{"formula": "Si(100)-(2×1) surface made up of H–Si–Si–OH dimers with all OH groups on one side of the row", "case": "band of the Mo-O stretch of O bonded to Mo and Si (mixed with the Si-O stretch of O bonded to Mo and Si; one mode per cell) at the reacting site before the step O-H* + O-MoO2Cl* → (O)2MoO2* + HCl (earlier: MoO2Cl2 binds at O-H and loses Cl as HCl), in-plane cell area of 1.2 nm²", "xc": "DFT-PBEsol", "remark": "not checked against measurements; another conformer than in r2SCAN+rVV10", "IR band intensity per simulation cell (electric field along the surface normal) [km/mol]": 200}
{"formula": "gaseous Y(iPr-fmd)", "case": "name: (N,N'-diisopropylformamidinato)yttrium", "xc": "G0W0@ωB97X-D3(BJ)//ωB97X-D3(BJ)", "remark": "not checked against measurements", "E_B of occupied level 1 (numbered from the HOMO, degenerate levels grouped) [eV]": 5.1, "E_B of occupied level 2 (numbered from the HOMO, degenerate levels grouped) [eV]": 8.4, "E_B of occupied level 3 (numbered from the HOMO, degenerate levels grouped) [eV]": 10.7, "E_B of occupied level 4 (numbered from the HOMO, degenerate levels grouped) [eV]": 11.3, "E_B of occupied level 5 (numbered from the HOMO, degenerate levels grouped) [eV]": 12.0, "E_B of occupied level 6 (numbered from the HOMO, degenerate levels grouped) [eV]": 12.5}
{"formula": "breaking of the Hf-O bond in a cluster model of HfO2, Hf(OH)3-OHf(OH)3, on reaction with HF in the aqueous phase", "case": "extra explicit waters: 2, etchant: 1 M, path: new group binds to the metal first", "xc": "ωB97M-V/C-PCM//B3LYP-D4", "remark": "this method missed its lab check; the metal has fewer neighbors than in many solids, so may react far more easily than its film; the metal may hold too few waters; ωB97M-V's barriers on metals are below measured ones; forms with a further bridge, which can be much lower, were left out", "maximum Gibbs energy rise from the reactants or any minimum to a later transition state at 25 °C [kJ mol⁻¹]": 79.6, "per-bond log10 TST rate (rate in s⁻¹) for 1 M etchant at T = 25 °C": -1.2}
{"formula": "Nb2N", "sg": "P-31m, no. 162", "case": "point defect Rh_N, lowest of the nonequivalent sites, elemental-reference or zero-vacancy-energy bounds for the rich limits, equilibrium with other compounds disregarded", "xc": "DFT (r2SCAN)", "remark": "not checked against measurements", "solution energy of Rh under Nb-rich conditions, relative to bulk Rh [eV]": 3.35, "solution energy of Rh under N-rich conditions, relative to bulk Rh [eV]": 6.50}
{"formula": "amorphous gallium zinc oxide with an atomic Ga:Zn ratio of 1:2", "case": "O atom (bonded to 4 Zn at 1.90 to 1.98 Å), melt-quench model no. 7, without defects", "xc": "HSE06 on r²SCAN geometries", "remark": "such values missed their lab check; a learned potential made the glass", "nuclear quadrupole coupling constant C_Q of ¹⁷O [MHz]": 1.88}
{"formula": "rhombohedral perovskite LaAlO3", "case": "point defect Cu_i", "xc": "hybrid DFT (HSE06)", "remark": "a lower state may be missing; less sure for a partly filled d or f shell; r2SCAN misplaces the host's 4f levels; the host's gap may be too narrow; this method missed its lab check", "trap level E_t − E_v (+3/+2) [eV]": 0.59, "trap depth E_c − E_t (+3/+2) [eV]": 4.89, "trap level E_t − E_v (+2/+1) [eV]": 2.28, "trap depth E_c − E_t (+2/+1) [eV]": 3.20}
{"formula": "Al(CH3)2Cl* → Al(CH3)Cl* + CH3* step on Al-terminated Al3Ta(110) already holding 3.6 N(CH3)2* per nm²", "case": "in-plane cell area 1.4 nm²", "xc": "r²SCAN+rVV10//rev-vdW-DF2", "remark": "the same calculation in rev-vdW-DF2 missed its lab check on clean surfaces' barriers; the layer rearranges into a higher form than its reference, and a lower one may exist", "barrier height from the adsorbed reactant to the transition state [eV]": 0.70, "TS energy vs. gas-phase reactant [eV]": -0.26}
{"formula": "non-crystalline Ga2O3", "case": "O atom (bonded to 3 Ga at 1.83 to 1.85 Å), melt-quench model no. 8, without defects", "xc": "DFT (r2SCAN)", "remark": "such values missed their lab check; a learned potential made the glass", "nuclear quadrupole coupling constant C_Q of ¹⁷O [MHz]": 5.14, "asymmetry η_Q of the quadrupole coupling tensor": 0.26}
{"formula": "regular As-As bond near the Al2O3/As-terminated GaAs(001) interface", "case": "1.5 Å into the GaAs from interface 2, the lower As-terminated (001) face of GaAs against Al2O3, total charge 0, reaction: As-As + H2O → As-OH + H-As", "xc": "r²SCAN+rVV10 + transition-state theory with a kT/h prefactor", "remark": "one path at one site in one model; may include a change elsewhere in the stack; more than one step, with one saddle converged; not checked against measurements", "log10 of the ZPE-corrected forward rate constant in s⁻¹ at 125 °C": -18.4, "log10 of the ZPE-corrected forward rate constant in s⁻¹ at 400 °C": -5.4, "zero-point-corrected log10 of the reverse reaction rate in s⁻¹ at 125 °C": -5.0, "zero-point-corrected log10 of the reverse reaction rate in s⁻¹ at 400 °C": 2.5}
{"formula": "am-HfO2 with a surface OH concentration of 6.7 per nm²", "case": "N atom (in C6H19AlN3; bonded to H, 2 C and Al; donating an H bond to O) of reacted Al(NMe2)3 (turned into C6H19AlN3 (with H from the slab, on Hf and O)), coverage 0.84 × 10¹⁴ cm⁻²", "xc": "PBEsol ΔSCF on r²SCAN+rVV10 geometries", "remark": "its lab check passed, but had no case like this; one small patch, and a learned potential made the glass; other products may be lower", "N 1s core ionization energy (relative to the vacuum level of the surface with no adsorbate, calibrated using one experimental peak) [eV]": 405.30}
{"formula": "tungstenite (WS2)", "sg": "P63/mmc, no. 194", "case": "Cl_S-Mo_W pair, 2H polytype, at the measured lattice, charge +1, atom: S with 2 W at 2.39 Å and 1 Mo at 2.40 Å, 2.4 Å from the defect", "xc": "HSE06 ΔSCF on r²SCAN geometries", "remark": "such values missed their lab check, which had only other elements", "S 2p core-level shift (CLS) referenced to the ideal bulk crystal [eV]": 0.48}
{"formula": "anatase TiO2 with 1 Er for Ti and 1 interstitial H in 16 formula units", "case": "lowest arrangement found, stress-free", "xc": "DFT (LDA)", "remark": "the same calculation in r2SCAN+rVV10 missed its lab check; the rutile cell can't hold a distortion that may lower it; these methods wrongly put other TiO2 phases below rutile", "energy relative to rutile [meV per formula unit]": -22.6}
{"formula": "amorphous In-Ga-Zn oxide (In:Ga:Zn = 1:4:1)", "case": "O atom (bonded to 1 In and 2 Ga; 3.07 Å from the defect) at interstitial H (charge -1; as H on metal; nearest metals In at 1.8 Å, In at 3.0 Å, Ga at 3.1 Å, Ga at 3.2 Å and Ga at 3.2 Å)", "xc": "LAK on r²SCAN geometries", "remark": "such values missed their lab check; a learned potential made the glass; usually not the lowest form at this charge; includes a lasting rearrangement of the glass", "nuclear quadrupole coupling constant C_Q of ¹⁷O [MHz]": 4.81}
{"formula": "reaction Ru(C2H5)Cp(CO)2* → Ru(C2H5)(CO)2* + (Cp)* on Ru(0001) precovered with 7.5 NH per nm²", "case": "in-plane cell area 1.59 nm²", "xc": "harmonic transition-state theory on rev-vdW-DF2", "remark": "this method missed its lab check on clean surfaces' barriers; the layer has a lower arrangement that the search missed; may be too fast, as any rise to the separated fragments isn't counted", "log10(k_f/s⁻¹) at 200 °C": -4.1, "log10(k_f/s⁻¹) at 300 °C": -0.7, "log10(k_f/s⁻¹) at 400 °C": 1.7}
{"formula": "F-modified GaN(0001) surface (3 F per 4 top Ga) after exchanging 1.9 N per nm² for 3 F each", "case": "surface area of 1.05 nm² per cell", "xc": "r²SCAN+rVV10", "remark": "from a provisional projection; the polar slab has an unscreened field", "ICOHP_avg of unbroken back bonds to F and N (pre-modification, surface Ga that bonds to 1 added F) [eV]": -5.16, "average ICOHP of intact back bonds to F and N after modification, for surface Ga bonded to 1 added F [eV]": -4.87}
{"formula": "β-Si3N4(0001) (NH2: 6.0 nm⁻², NH: 6.0 nm⁻²)", "case": "band of the N-H stretch of hydrogen-bonded NH2 bonded to Hf and Si (one mode per cell) at the reacting site before the step N-HfCl(NH2)2* + NH3 → N-Hf(NH2)3* + HCl (earlier: HfCl4 binds at N-H and loses Cl as HCl, then NH3 replaces the grafted group's Cl with NH2, releasing HCl (twice)), in-plane cell area of 1.5 nm²", "xc": "DFT-PBEsol", "remark": "not checked against measurements; rough, from few k-points", "in-plane infrared intensity I_x + I_y per cell [km/mol]": 540}